First-principles data

monoclinic C₉H₉N₅O₃ (No. 9) / r2SCAN+rVV10 shifted to the HSE06 gap / refractive index at 589 nm at 32° to the c axis: 1.57 / refractive index at 589 nm for light polarized at 27° to a: 1.87 / refractive index for 589 nm light polarised parallel to the b-axis: 1.89
monoclinic Er₂S₆SbTl₃ (No. 12) / r2SCAN+rVV10 shifted to the HSE06 gap / refractive index at 589 nm at 30° to the c axis: 3.54 / refractive index for 589 nm light polarised parallel to the b-axis: 3.58 / refractive index at 589 nm for light polarized at 13° to a: 3.64
orthorhombic AlLi₃Sb₂ (No. 72) / r2SCAN shifted to the HSE06 gap / refractive index along the a axis at 589 nm: 3.86 / refractive index for 589 nm light polarised parallel to the b-axis: 3.66 / n (E ∥ c, λ = 589 nm): 4.34
BaCa2S3 (P-3m1) / r2SCAN+rVV10 shifted to the HSE06 gap / refractive index at 589 nm (E ⊥ c): 2.23 / n (E ∥ c, λ = 589 nm): 2.25
tetragonal La₂Ni₂O₅ (No. 84) / r2SCAN+U shifted to the HSE06 gap / refractive index at 589 nm (E ⊥ c): 2.26 / n (E ∥ c, λ = 589 nm): 2.43
monoclinic GaK₂Li₃O₄ (No. 14) / r2SCAN shifted to the HSE06 gap / refractive index at 589 nm at 31° to the c axis: 1.68 / refractive index at 589 nm for light polarized at 52° to a: 1.69 / refractive index for 589 nm light polarised parallel to the b-axis: 1.69
C9H7N7 (Pc) / r2SCAN+rVV10 shifted to the HSE06 gap / refractive index at 589 nm for light polarized at 22° to a: 1.57 / refractive index at 589 nm at 20° to the c axis: 2.09 / refractive index for 589 nm light polarised parallel to the b-axis: 2.09
triclinic Ba₂F₆O₂ (No. 2) / r2SCAN shifted to the HSE06 gap / refractive index at 589 nm for light polarized at 21° to a: 1.50 / real part of the refractive index at 589 nm with the electric field 37° off the b axis: 1.70 / refractive index at 589 nm at 51° to the c axis: 3.41
monoclinic C₁₃H₉BrOS (No. 4) / r2SCAN+rVV10 shifted to the HSE06 gap / refractive index at 589 nm for light polarized at 31° to a: 2.03 / refractive index at 589 nm at 35° to the c axis: 2.12 / refractive index for 589 nm light polarised parallel to the b-axis: 2.13
monoclinic BiCa₄O₁₃P₃ (No. 11) / r2SCAN shifted to the HSE06 gap with spin–orbit coupling / refractive index for 589 nm light polarised parallel to the b-axis: 1.78 / refractive index at 589 nm for light polarized at 26° to a: 1.80 / refractive index at 589 nm at 56° to the c axis: 1.83
Ba3CaPdO6 (R-3c) / r2SCAN shifted to the HSE06 gap / refractive index at 589 nm (E ⊥ c): 2.21 / n (E ∥ c, λ = 589 nm): 2.29
trigonal ordered Cs₁.₅Na₁.₅Bi (No. 156) / r2SCAN+rVV10 shifted to the HSE06 gap / refractive index at 589 nm (E ⊥ c): 2.44 / n (E ∥ c, λ = 589 nm): 2.17
trigonal LiMgNaSe₂ (No. 156) / r2SCAN shifted to the HSE06 gap / refractive index at 589 nm (E ⊥ c): 2.14 / n (E ∥ c, λ = 589 nm): 2.18
trigonal Br₉Cr₂Cs₃K (No. 164) / r2SCAN+U+rVV10 shifted to the HSE06 gap / refractive index at 589 nm (E ⊥ c): 1.93 / n (E ∥ c, λ = 589 nm): 1.83
triclinic C₂₄H₃₄Cl₂N₄NiO₄P₂S₄ (No. 2) / r2SCAN+rVV10 shifted to the HSE06 gap / real part of the refractive index at 589 nm with the electric field 49° off the b axis: 1.59 / real part of the refractive index at 589 nm with the electric field 42° off the b axis: 1.72 / refractive index at 589 nm for light polarized at 37° to a: 1.85
orthorhombic Li₂O₂ (No. 62) / r2SCAN shifted to the HSE06 gap / refractive index along the a axis at 589 nm: 1.51 / refractive index for 589 nm light polarised parallel to the b-axis: 1.88 / n (E ∥ c, λ = 589 nm): 1.51